Calculated properties

* clean β-Si<sub>3</sub>N<sub>4</sub>(0001) slab, C atom (bonded to 2 H, N and C; C-N 1.50 Å, C-C 1.52 Å) of intact adsorbed Hf(NEtMe)4, adsorbed at an areal density of 0.67/nm²: PBEsol ΔSCF on r²SCAN+rVV10 geometries (remark: its lab check passed, but had no case like this; the surface is metastable, as it has a lower form; partly dissociated, with a bond stretched by over 18%) C 1s binding energy (referenced to the vacuum level of the adsorbate-free surface, calibrated to one measured line) 290.64 eV
* amorphous In-Ga oxide (In:Ga = 1:2), Ga atom (bonded to 5 O; 3.93 Å from the defect) at an O vacancy holding one H (charge -1; as H on metal; the missing O was bonded to 1 In and 2 Ga; nearest metals Ga at 1.6 Å, In at 1.7 Å, Ga at 2.1 Å, Ga at 3.2 Å and Ga at 3.8 Å): HSE06 on r²SCAN geometries (remark: such values missed their lab check; a learned potential made the glass; metals trap two of the electrons, and in HSE06 such forms are almost never as stable as charge +1) ⁷¹Ga NMR quadrupolar coupling parameter C_Q -23.9 MHz
* orthorhombic dinickel silicide in #62, hafnium at the nickel position (Hf<sub>Ni</sub>), lowest-energy inequivalent site: RPBE on r²SCAN geometries (remark: not checked against measurements) Hf impurity formation energy, referenced to bulk Hf and bulk Ni 0.71 eV
* a C vacancy with added 3 H near the interface of SiO2 on the polar faces of 4H-SiC, 3.8 Å into the 4H-SiC from interface 1, the Si face, (0001), of 4H-SiC against SiO2: r2SCAN meta-GGA (remark: one site in one model; not checked against measurements) energy of the passivation reaction with atoms taken from or returned to H<sub>2</sub> molecules, for a Fermi level in the middle of the 4H-SiC band gap (negative when exothermic) -0.77 eV
* N vacancy with added H near the Al<sub>2</sub>O<sub>3</sub>/GaN(0001) interface, 0.9 Å deep in GaN, interface 2, N-face (000-1) GaN/Al<sub>2</sub>O<sub>3</sub>: HSE06 hybrid DFT (remark: one site in one model) M<sub>tot</sub> (spin) for charge state 0 0.00 μ_B, shortest bond length of the H atom, to Ga, charge state 0 1.646 Å, IAO charge of the H atom, charge state 0 -0.21 e
* boron outdiffusion at the rhodium (100) surface, boron at 1.7 atoms/nm², resurfacing from the most favorable site at most 2.15 Å deep to the most favorable surface site: RPBE + harmonic transition-state theory on rescaled rev-vdW-DF2 geometries and vibrations (remark: not checked against measurements) log10 k (k in s⁻¹) at 200 °C 10.8, log10 k (k in s⁻¹) at 300 °C 11.3, log10 k (k in s⁻¹) at 400 °C 11.6
* reaction SiH4* + F* → SiH3* + HF* on Si-terminated IrSi(011) (axes b < a < c) precovered with 5.1 F per nm², supercell area of 1.57 nm²: RPBE//rev-vdW-DF2 (remark: the barrier may be too high, as the path starts above the reactants' lowest state; DFT didn't follow the whole path; the clean surface's value is doubtful) difference in gas-referenced transition-state energy between the covered and clean surfaces (covered − clean) 0.91 eV
* amorphous indium zinc oxide with an atomic In:Zn ratio of 1:1, O atom (bonded to 2 In and 2 Zn; 3.84 Å from the defect) at interstitial H (charge +1; as a hydroxyl; nearest metals In at 2.6 Å, Zn at 2.6 Å, In at 2.6 Å, In at 2.7 Å and In at 3.2 Å): LAK on r²SCAN geometries (remark: such values missed their lab check; a learned potential made the glass) oxygen-17 quadrupolar coupling C_Q 1.99 MHz
* cubic iron monoaluminide in #221, under uniaxial tension along [110], all other stress components relaxed: r2SCAN meta-GGA (remark: a lower, probably false magnetic state was set aside; run without spin, though a magnetic state lies lower at the highest stress; past the first instability in r2SCAN) ρv² of the slowest elastic wave at 7.5% elongation 47.5 GPa, ρv² of the slowest elastic wave at 10% elongation 39.8 GPa, ρv² of the slowest elastic wave at 15% elongation 26.2 GPa, ρv² of the slowest elastic wave at 22.5% elongation 10.6 GPa
* gas-phase ion-pair formation e⁻ + LaCl2(NEt2) → LaCl(NEt2)⁺ (rearranged) + Cl⁻ + e⁻: CCSD(T)//ωB97X-D3(BJ) (remark: not checked against measurements) E<sub>th</sub> (thermochemical, 0 K) 6.81 eV
* Co_3/CH<sub>3</sub>–Si(111) (one CH<sub>3</sub> on each top-layer Si atom), before reaction with the surface: rev-vdW-DF2 (remark: the same calculation in r2SCAN+rVV10 missed its lab check; may include a change of the surface itself; an atom lies within the surface; the lowest form lies wholly beneath the top layer; the two forms lie at unlike depths, so it's no preference of shape; the flat form isn't level) heaped or upright minus flat-lying energy difference 3.62 eV
* Cu(CF2C(O)CHC(CF3)O) adsorbed on Al/Cu-terminated η2-CuAl(001) (axes b < c < a): optB88-vdW//rev-vdW-DF2 (remark: the same calculation in rev-vdW-DF2 missed its lab check) ΔE<sub>form</sub>, energy zero set by solid Cu and H<sub>2</sub>O, CH<sub>4</sub>, HF and H<sub>2</sub> gases 7.00 eV
* orthorhombic molybdenum mononitride in #62, lanthanum diffusing by the vacancy mechanism, replacing molybdenum, paired with a molybdenum vacancy, with b < c < a: r2SCAN meta-GGA (remark: this method missed its lab check; the perfect host can distort, which makes this less sure; a structure wasn't relaxed in its final electronic state) diffusion activation energy at constant vacancy concentration 1.57 eV
* O diffusion along the coincidence interface of Cu(111) with Al-terminated wurtzite AlN(0001), 13:9 heterointerface supercell, azimuthal angle 13.9°, misfit strain of -2.2% and -2.2% accommodated in AlN: RPBE (remark: the same calculation in r2SCAN missed its lab check; an idealized interface) segregation energy relative to the most stable site in bulk Cu (negative = favourable) -2.56 eV
* Mo(110), with half a layer of O in threefold hollows (2×1), O atom (bonded to C, and to 2 Mo of the surface; one of 2 alike) of intact adsorbed tricarbonyl(1,3-cyclohexadiene)ruthenium, coverage 0.89 per nm²: r²SCAN ΔSCF on r²SCAN+rVV10 geometries (remark: its lab check passed, but had no case like this; a bond of the surface opens) BE(O 1s) relative to the Fermi edge with single-line experimental calibration 531.45 eV
* amorphous mixed oxide of indium, gallium and zinc in the atomic proportions 3:2:1, O atom (bonded to 2 Ga and 1 Zn; 3.35 Å from the defect) at interstitial H (charge -1; as a hydroxyl; nearest metals Ga at 2.6 Å, In at 2.7 Å, In at 2.8 Å, In at 3.0 Å and In at 3.4 Å): HSE06 on r²SCAN geometries (remark: such values missed their lab check; a learned potential made the glass; it may ionize in a larger cell; metals trap two of the electrons, and in HSE06 such forms are almost never as stable as charge +1) oxygen-17 quadrupolar coupling C_Q 6.06 MHz